- bare TiN(100) versus amorphous Si3N4 with 4.3 NH2 and 4.3 NH per nm², initial uptake of tricarbonyl(trimethylenemethane)ruthenium after the inhibitor methanethiol (100 Pa; a layer with a one-molecule gap in each cell wherever it stays), precursor at 10 Pa: transition-state theory on rev-vdW-DF2//r²SCAN+rVV10 (no better than guessing on published processes) (remark: this method missed its lab check on sticking probabilities; first steps on ideal surfaces, not a film's selectivity; one patch of a glass that a learned potential made; the limits are for a further step that takes 1 s or no time; the slab has a lower form; this approach missed its lab check on selectivity; uptake on TiN(100) is rough) lower bound on log₁₀(r_TiN(100)/r_Si3N4) at 150 °C -16.4, lower bound on log₁₀(r_TiN(100)/r_Si3N4) at 250 °C -13.6, lower bound on log₁₀(r_TiN(100)/r_Si3N4) at 350 °C -11.7, upper bound on log10(r_TiN(100)/r_Si3N4) at 150 °C -11.2, upper bound on log10(r_TiN(100)/r_Si3N4) at 250 °C -8.1, upper bound on log10(r_TiN(100)/r_Si3N4) at 350 °C -7.1